Calculated properties

When thermal ALD of W from Cp2WH2 and O3 (precursor first) on W(110) (doses: 10 Pa for 2 s then 100 Pa for 10 s, with 5 s purges) is calculated with a mean-field microkinetic model on RPBE//rev-vdW-DF2 (worse than guessing on published processes) (remark: this model missed its lab check; the growth of metal is probably false, as such processes give oxides; the precursor already loosens a ligand as it lands; the model has no sink for the precursor's carbon, so any that stays limits growth; saturation is unsure, as dense layers rebuild the surface; no growth of W, with solid WO3 favoured; that may be false, as this functional puts deposition too far uphill), the net per-cycle W growth at 100 °C is 0.00 atoms/nm².

When CH3CH2I* → C2H5* + I* on Ru(0001) precovered with 9.8 CO/nm² (surface cell area 1.02 nm²) is calculated with r2SCAN+rVV10//rev-vdW-DF2 (remark: the same calculation in rev-vdW-DF2 missed its lab check on clean surfaces' barriers), the Ea from the adsorbed reactant is 0.61 eV, the reverse activation energy relative to the separately adsorbed products is 1.51 eV and the ΔETS relative to the clean surface (gas-phase reference for both) is 0.52 eV.

When the complex formed by a N antisite on the B site and the B vacancy in h-BN (at the measured lattice, charge -2, spin 1/2, about C1 symmetry, nucleus: N with 1 N at 1.29 Å and 1 B at 1.43 Å, 1.29 Å from the atom with the most spin) is calculated with HSE06, the smallest-magnitude principal value of the ¹⁴N hyperfine tensor is -8.25 MHz, the intermediate-magnitude principal value of the ¹⁴N hyperfine tensor is -9.06 MHz, the A(¹⁴N) principal value (largest in magnitude) is 36.6 MHz and the core-polarization correction to the ¹⁴N Fermi-contact hyperfine coupling is -13.7 MHz.

We ran r²SCAN on interstitial Ag in cubic La2O3 (Ia-3) and found that its Q_Bader(Ag), q = +2 is 0.71 e, its Q_Bader(Ag), q = +1 is 0.45 e and its Q_Bader(Ag), q = -1 is -0.40 e.

When Al,Nb co-doped antipolar orthorhombic Pbca HfO2 with 6.25% Al and 6.25% Nb on the cation sites (epitaxially strained to the (001) plane of the polar phase at 0% biaxial strain, in its own lowest-energy orientation, single Hf28Al2Nb2O64 SQS) is calculated with r2SCAN+rVV10, the ECN of Al is 5.4, the mean interatomic distance from Al to its bonded neighbors is 1.979 Å, the ECN of Hf is 6.8, the mean interatomic distance from Hf to its bonded neighbors is 2.136 Å, the ECN of Nb is 6.6 and the mean interatomic distance from Nb to its bonded neighbors is 2.049 Å.

When Hg substituting for Ti in tetragonal SrTiO3 (No. 140) (net spin moment: 1 μB for charge +1, 0 μB for charge 0, metastable defect configuration for charge +1) is calculated with DD-r2SCAN + one-dimensional multiphonon theory with HSE06 coupling (remark: one charge is never the lowest (negative U); depends on the cell's size; may include a distortion of the host itself; from an extrapolated curve; such values missed their lab check badly, and real capture can be far faster), the direct non-radiative multiphonon capture cross-section for holes at 300 K, defect initially in charge state 0 is 8.5e-16 cm².

We ran r2SCAN+rVV10//rev-vdW-DF2 on the reaction Hf(NH2)CpCl2* → Hf(NH2)Cl2* + (Cp)* on Hf/N-terminated HfN(100) (remark: this method puts whole depositions too far uphill) and found that its ΔE of reaction with adsorbates at infinite separation is 0.48 eV.

We ran r²SCAN on the complex formed by the As vacancy and H at an interstitial site in zinc-blende GaAs (No. 216) (charge 0, Cs symmetry, local vibrational mode: the highest of 3, mainly a stretch of Ga-H) (remark: the cell may be too small) and found that its kinetic energy distribution (KED) fraction for the H atom in the defect is 0.99 and its tilt of the defect H atom's oscillation direction away from ⟨111⟩ is 7 °.

When the elementary step *PO → *O + *P on Rh(100) is calculated with rev-vdW-DF2 (remark: this method missed its lab check), the Ea from the adsorbed reactant is 1.51 eV.

When the aqueous equilibrium [Bi(C2H8N2)(H2O)5]³⁺ + C2H8N2 ⇌ [Bi(C2H8N2)2(H2O)4]³⁺ + H2O (ligand, in any protonation state: ethylenediamine) is calculated with PBE0-D3(BJ)/SMD//B3LYP-D4 with no outer waters (remark: the same calculation in ωB97M-V/SMD missed its lab check; the method's mean absolute error on like measurements is 10.0 log units), the log10 K_assoc at T = 25 °C is 11.4.

We ran r2SCAN ΔSCF on the complex formed by Ga at a substitutional site and O at an interstitial site in diamond-cubic Ge (at the measured lattice, charge -1, atom: Ge with 1 O at 1.81 Å, 1 Ga at 2.41 Å and 2 Ge at 2.42 Å, 1.8 Å from the defect) (remark: such values missed their lab check; one k-point can split like atoms by about 0.3 eV; it made Ge-O's shifts about four times too small) and found that its Ge 2p core-level binding energy shift from the defect-free crystal is -0.34 eV.

We ran r2SCAN + Landauer transport on (011)-twinned MnP-type NiSi with Si replaced by Mn at the twin boundary (GB solute coverage = 1.51 atoms nm⁻²) (remark: this method missed its lab check on pure metals' clean boundaries; the solute hardly binds there; the solute's site lies off the boundary plane; what a magnetic solute adds depends strongly on the functional; may not be converged) and found that its AR_↑ is 4.52 fΩ m² and its RA of the spin-down channel alone is 4.49 fΩ m².